Computed values

At the HISS level, an O vacancy with added H near the interface of SiO2 on the polar faces of 4H-SiC (a-SiO2, 3.1 Å from interface 1 with the Si-terminated (0001) face of 4H-SiC) (remark: one site in one model; a metastable level in HSE06; the passivant doesn't stay bonded at the defect; the same calculation in HSE06 missed its lab check) shows an E(+3/+2) − E_V in terms of the 4H-SiC valence band edge of 0.94 eV.